Computed values

formula & symmetry & method & net magnetization [μB per atom] \\
\hline
WMnB2 & #38 & r²SCAN & 0.00 \\
Re7Ir & #194 & r²SCAN & 0.00 \\
Pt3Pb2Sb & Cmcm & r²SCAN & 0.00 \\
NaBiCl4 & P2/c & r2SCAN+rVV10 & 0.00 \\
ScOF & #187 & r²SCAN & 0.00 \\
Au2CdP8 & #14 & r²SCAN & 0.00 \\
B4 MgSe & - & r2SCAN+rVV10 & 0.00 \\
Ba2BiHgO6 & I4/m & r²SCAN & 0.00 \\
TaOCl3 & #11 & r2SCAN+rVV10 & 0.00 \\
LaInSb2 & P21/m & r2SCAN+rVV10 & 0.00 \\
BaAgCuSiTe4 & #82 & HSE06+D3 & 0.00 \\
Sr2Pd & #62 & r²SCAN & 0.00 \\
Cu2Be3B & #166 & r²SCAN & 0.00 \\
Sc3Se4 & #65 & r2SCAN+rVV10 & 0.00 \\
Rb4Cu6O5 & #176 & r2SCAN+U & 0.00 \\
C49 TiGe2 & - & r²SCAN & 0.00 \\
rock-salt BaTe & Fm-3m & r2SCAN+rVV10 & 0.00 \\
Li4WO5 & #79 & r2SCAN+U & 0.00 \\
BaB4O7 & Pmn21 & r²SCAN & 0.00 \\
Li2SnSiTe4 & #121 & r²SCAN & 0.00 \\
MoRe & #221 & r²SCAN & 0.00 \\
AuAl5S8 & #216 & r2SCANh & 0.00 \\
TiReC2 & #194 & r²SCAN & 0.00 \\
Mg2HgTe3 & I-4m2 & r²SCAN & 0.00 \\
La3YSn4O14 & #166 & r²SCAN & 0.00 \\
AcSn3 & #225 & r²SCAN & 0.00 \\
ZnGa2SnP4 & #7 & HSE06+D3 & 0.00 \\
HfTa2VRe4 & #166 & r²SCAN & 0.00 \\
FeBe4Al & #216 & DFT-LDA & 0.00 \\
Th3P4 & #220 & r²SCAN & 0.00 \\
Mg3Nb2O8 & P2/c & PBE0 & 0.00 \\
CaPd2In & #225 & GGA-PBEsol & 0.00 \\